## B11 AuTi, strained +3.38% in shear between [110] and [001]
vdW-DF3-opt2 results
lowest optical phonon at the zone centre (negative if imaginary): 97.97 cm⁻¹

## AlSiSrZn2 in Imm2, no. 44
HSEsol results
calculated band gap: 0.0 eV

## stannite Cu2SiTe4Zn in I-42m, no. 121
r²SCAN results
calculated band gap: 0.5 eV
lab value: band gap 1.47 eV (stannite, 300 K, direct)

## AgCl6Cs2Rh in P-3m1, no. 164, (10-10) in-plane biaxial strain of -2%
DD-RSH-CAM+SOC results
calculated band gap: 4.9 eV